{"formula": "Li2TeF6", "sg": "P-31m", "case": "(11-20) surface, 10.1 Å film", "xc": "PBEsol", "avg. NN distance r_NN [angstrom]": 1.882, "slab thickness d between the centres of the outermost atoms [angstrom]": 9.957, "shortest nearest-neighbor distance [angstrom]": 1.695}
{"formula": "Se", "sg": "Cmcm", "case": "(100) facet, 12.4 Å film", "xc": "HSE06", "remark": "doubtful", "D(E) averaged from about 0.2 eV below to about 0.2 eV above E_F [states/eV per atom]": 0.189}
{"formula": "SrNi₄Ga₂", "sg": "I4/mcm", "case": "(101) facet, 7.9 Å film", "xc": "r2SCAN", "work function [eV]": 3.39}
{"formula": "Hf4PdCu", "sg": "Cmmm", "case": "neutral Cu vacancy, 36-atom cell, from the pure elements", "xc": "PBEsol", "defect formation energy [eV]": 1.31}
{"formula": "Ni₃Fe₃Cu₂", "sg": "Cmmm", "xc": "r2SCAN", "B_0 [GPa]": 187}
{"formula": "YScInN₃", "sg": "P2/m", "case": "neutral In antisite on the Y site (In_Y), 24-atom cell", "xc": "HSE12s", "calculated widest DOS gap near the Fermi level E_F [eV]": 2.627, "calculated energy gap between occupied and unoccupied states [eV]": 2.627}
{"formula": "Au₆Zn₈Sn", "sg": "R3̄", "case": "neutral N in an interstitial position (Nᵢ), 30-atom cell", "xc": "PBEsol", "D(E) averaged from about 0.4 eV below to about 0.4 eV above E_F [states/eV per atom]": 0.271}
{"formula": "GeO₂", "sg": "Cc", "case": "(010) facet, 13.4 Å film", "xc": "MACE-MPA-0+D3(BJ) (machine-learned potential)", "remark": "doubtful: the cells may differ in a second way, such as a distortion that only some of them made, so their differences needn't come from the stated change", "γ_surf [J/m2]": 1.01}
{"formula": "ordered Ge₀.₈₇₅Si₀.₁₂₅", "sg": "P2₁/m", "xc": "HSE06", "calculated widest DOS gap near the Fermi level E_F [eV]": 0.557, "calculated energy gap between occupied and unoccupied states [eV]": 0.557}
{"formula": "RhAl₆Ge₂", "sg": "P6̄2m", "case": "(101̄0) facet, 17.5 Å film", "xc": "r2SCAN", "work function [eV]": 3.87}
{"formula": "Nb3WC4", "sg": "Fmm2", "xc": "BEEF-vdW", "calculated energy band gap [eV]": 0.00}
{"formula": "LaY₃Ru₄Pb₄Si₄", "sg": "Cm", "xc": "PBEsol", "atomic volume [Å^3/atom]": 20.8}